Calculated properties

Within ωB97X-D3(BJ), the entrance-channel complex of the gas-phase CoCl₂ + HCOOH → Co(HCOO)Cl + HCl protolysis (spin multiplicity 4) is found to have a Co-Cl bond length (bond that breaks during the reaction) of 2.21 Å, a Co-Cl MBO (bond broken on reaction) of 0.79, a H-O bond length (bond that breaks during the reaction) of 1.01 Å, a H-O MBO (bond broken on reaction) of 0.85, a Co–O distance (bond formed in the reaction) of 2.03 Å and a MBO(Co–O) for the bond formed during the reaction of 0.36.